Computed values

Within PBEsol, ScCoSi [P4/nmm] is found to have a lowest optical phonon frequency at Γ (imaginary shown as negative) of 175.3 cm^-1.

SnGe2SiS8 [P-4] was studied in MACE-MPA-0 (machine-learned potential), where its lowest optical phonon frequency at Γ (imaginary shown as negative) equals 55.73 cm^-1.